DFT results

Task: estimate the vdW-DF-C09 result for Ir<sub>10</sub>CoAu (C2/m) (remark: doubtful: it includes the strain energy of another functional's geometry).
Answer: formation energy 0.16 eV per atom

Q: What does DFT (r2SCAN) give for Bi<sub>2</sub>Ge<sub>2</sub>O<sub>7</sub> (C2/m)?
A: The formation energy is -1.58 eV per atom.

Task: estimate the PET-OMAD-S (machine-learned potential) result for ZnInGa (C2/m).
Answer: formation energy 0.03 eV per atom

Task: estimate the SCAN result for RaCa2Sb2 (P-3m1) (remark: doubtful: it includes the strain energy of another functional's geometry).
Answer: formation energy -1.14 eV per atom

Task: estimate the optB88-vdW result for TiSe<sub>2</sub> (Fd-3m) (remark: doubtful: it includes the strain energy of another functional's geometry).
Answer: formation energy -1.17 eV per atom

Task: estimate the PET-OMat-S (machine-learned potential) result for BaHfAs2 (R-3m).
Answer: formation energy -1.03 eV per atom

Q: What does r²SCAN+rVV10 give for BaSnNb2O8 (C2/m)?
A: The formation energy is -2.71 eV per atom.

Q: What does MACE-MPA-0 (machine-learned potential) give for Ca2GaSi (Amm2)?
A: The formation energy is -0.52 eV per atom.